Computed values

## Hf3TiN (C2/m)
r2SCAN results
density: 11.26 g/cm³
energy above competing phases: 90 meV/atom
cohesive energy: 6.49 eV/atom
states at Fermi level: 0.96 per eV per atom

## hexagonal Ti2ReAl3 (P6_3/mmc)
r2SCAN results
density: 6.38 g/cm³
energy above competing phases: 72 meV/atom
cohesive energy: 5.03 eV/atom
states at Fermi level: 0.54 per eV per atom

## trigonal CoScCl (P-3m1)
r²SCAN+rVV10 results
density: 3.99 g/cm³
energy above competing phases: 83 meV/atom
cohesive energy: 4.70 eV/atom
states at Fermi level: 0.15 per eV per atom

## Ti4CN (P21/c)
r2SCAN results
density: 4.74 g/cm³
energy above competing phases: 0 meV/atom
cohesive energy: 6.30 eV/atom
states at Fermi level: 0.53 per eV per atom

## tetragonal TaGa3 (I4/mmm)
r2SCAN results
density: 10.41 g/cm³
energy above competing phases: 5 meV/atom
cohesive energy: 4.32 eV/atom
states at Fermi level: 0.16 per eV per atom

## tetragonal Ag2CdSiTe4 (I-42m)
r2SCAN results
density: 5.70 g/cm³
energy above competing phases: 5 meV/atom
cohesive energy: 2.79 eV/atom

## trigonal Ti7W6O30 (P3)
r2SCAN results
density: 6.01 g/cm³
energy above competing phases: 74 meV/atom
cohesive energy: 6.58 eV/atom
states at Fermi level: 0.22 per eV per atom

## cubic V6GeP (Pm-3)
r2SCAN results
density: 6.68 g/cm³
energy above competing phases: 13 meV/atom
cohesive energy: 4.96 eV/atom
states at Fermi level: 0.95 per eV per atom

## Li24Mn7Cr5O36 (P1)
r²SCAN+U results
density: 3.86 g/cm³
energy above competing phases: 11 meV/atom

## C15 HfCo2 (Fd-3m)
r2SCAN results
density: 12.03 g/cm³
energy above competing phases: 22 meV/atom
cohesive energy: 5.55 eV/atom
states at Fermi level: 0.43 per eV per atom

## ScAuPb (F-43m)
r2SCAN results
density: 10.49 g/cm³
energy above competing phases: -40 meV/atom
cohesive energy: 4.08 eV/atom

## Fe14GaSi (P4/mmm)
r2SCAN results
density: 7.63 g/cm³
energy above competing phases: 64 meV/atom
cohesive energy: 4.59 eV/atom
states at Fermi level: 0.49 per eV per atom